Simulation summary

| Crystal | System | Functional | Remark | Result |
|---|---|---|---|---|
| amorphous phase of In-Ga-Zn-O with 3:2:1 cation stoichiometry | In atom (bonded to 6 O; 2.67 Å from the defect) at interstitial H (charge +1; as a hydroxyl; nearest metals Ga at 2.4 Å, Zn at 2.4 Å, Zn at 2.6 Å, In at 2.6 Å and In at 2.7 Å) | HSE06 on r2SCAN geometries | such values missed their lab check, which had only other elements; a learned potential made the glass | C_Q(¹¹⁵In) 268 MHz |
| amorphous InGaO_x (In/Ga = 2/1) | In atom (bonded to 5 O at 2.05 to 2.21 Å), defect-free quenched configuration #7 | r2SCAN with semicore states | such values missed their lab check, which had only other elements; a learned potential made the glass | C_Q(¹¹⁵In) 196 MHz |
| amorphous phase of In-Ga-Zn-O with 10:1:1 cation stoichiometry | In atom (bonded to 6 O; 3.70 Å from the defect) at interstitial H (charge -1; as a hydroxyl; nearest metals Zn at 2.5 Å, In at 2.6 Å, In at 2.8 Å, In at 2.9 Å and In at 3.3 Å) | r2SCAN | such values missed their lab check, which had only other elements; a learned potential made the glass; it may ionize in a larger cell; metals trap two of the electrons, and in HSE06 such forms are almost never as stable as charge +1 | C_Q(¹¹⁵In) -140 MHz; quadrupolar asymmetry parameter ηQ 0.23 |
| amorphous In-Zn oxide (In:Zn = 5:1) | In atom (neighbours O at 2.11, 2.15, 2.15 and 2.27 Å; H at 1.83 Å; nearest metal Zn at 3.12 Å; 1.83 Å from the defect) at an O vacancy holding one H (charge +1; as H on metal; the missing O was bonded to 3 In; nearest metals In at 2.0 Å, In at 2.3 Å, In at 2.3 Å, Zn at 3.0 Å and In at 3.4 Å) | r2SCAN | such values missed their lab check, which had only other elements; a learned potential made the glass | C_Q(¹¹⁵In) -176 MHz; quadrupolar asymmetry parameter ηQ 0.68 |